We ran HSE06 on a Cu$_{Ni}$ center (site 1 of 3) in CoNi$_{7}$ (No. 187) (1 in 21) and found that its density of states within about 0.4 eV of the Fermi level is 0.311 states/eV per atom, its spin polarisation near the Fermi level is -38.92 %, its net spin moment of the cell is 21.57 μB and its largest spin moment on one atom is 2.248 μB. We ran r2SCAN on TiAuIn (No. 63) (remark: doubtful: the average over energy may be far from the value at the Fermi level itself, and can even change the other way) and found that its density of states within about 0.4 eV of the Fermi level is 0.834 states/eV per atom. We ran r2SCAN on Ba$_{2}$Cu$_{2}$PAs (No. 38) and found that its density of states within about 0.4 eV of the Fermi level is 0.158 states/eV per atom. When ScPd$_{5}$S (No. 123) is calculated with PBEsol, the density of states within about 0.4 eV of the Fermi level is 0.404 states/eV per atom. When a Cl$_{S}$ center (next to 2 Mo and 1 V) in ZrMo$_{2}$VS$_{8}$ (No. 25) (1 in 16) is calculated with r²SCAN+D3(BJ), the density of states within about 0.4 eV of the Fermi level is 0.400 states/eV per atom. When Mg$_{2}$La$_{8}$Ag$_{4}$ZnCu (No. 10) is calculated with optB88-vdW, the density of states within about 0.4 eV of the Fermi level is 1.089 states/eV per atom. When a Ga$_{Al}$ center in Sc$_{2}$ZnAl$_{2}$ (No. 127) (1 in 16) is calculated with OFR2, the density of states within about 0.4 eV of the Fermi level is 0.513 states/eV per atom. We ran PBEsol on a Hg$_{Au}$ center (site 2 of 3) in Au$_{5}$Cu$_{6}$Zn (No. 71) (1 in 15) and found that its density of states within about 0.4 eV of the Fermi level is 0.298 states/eV per atom. We ran HSE06 on a Sc$_{Ti}$ center in TiTaW$_{4}$ (No. 65) (1 in 6) and found that its density of states within about 0.4 eV of the Fermi level is 0.609 states/eV per atom. When ZrTe$_{3}$ (No. 11) is calculated with rVV10, the density of states within about 0.4 eV of the Fermi level is 0.338 states/eV per atom. When a Fe$_{V}$ center in TaNb$_{4}$VN$_{6}$ (No. 146) (1 in 4) is calculated with HSE06, the density of states within about 0.4 eV of the Fermi level is 0.137 states/eV per atom, the spin polarisation near the Fermi level is 1.08 %, the net spin moment of the cell is 2.852 μB and the largest spin moment on one atom is 3.383 μB. We ran HSE06 on vanadium substituting for Pd (site 1 of 2) in TiAl3-type TaPd$_{3}$ (1 in 27) and found that its density of states within about 0.4 eV of the Fermi level is 0.291 states/eV per atom, its spin polarisation near the Fermi level is 1.51 %, its net spin moment of the cell is 2.033 μB and its largest spin moment on one atom is 1.276 μB. When a N$_{C}$ center (next to 4 Ta and 2 W) in Ta$_{5}$WC$_{6}$ (No. 12) (1 in 18) is calculated with PBEsol, the density of states within about 0.4 eV of the Fermi level is 0.349 states/eV per atom. We ran HSE06 on a neutral Pt$_{Rh}$ center in RhPtGe (No. 216) (24-atom cell) and found that its density of states within about 0.4 eV of the Fermi level is 0.258 states/eV per atom. When a neutral V$_{Co}$ center (next to 9 Co and 3 Ni) in Co$_{2}$NiCu (No. 156) (36-atom cell) is calculated with r2SCAN, the density of states within about 0.4 eV of the Fermi level is 0.768 states/eV per atom, the spin polarisation near the Fermi level is -60.08 %, the net spin moment of the cell is 36.87 μB and the largest spin moment on one atom is 1.963 μB. When Pd$_{7}$ZnAs$_{2}$Te$_{2}$ (No. 139) is calculated with r²SCAN+rVV10, the density of states within about 0.4 eV of the Fermi level is 0.385 states/eV per atom.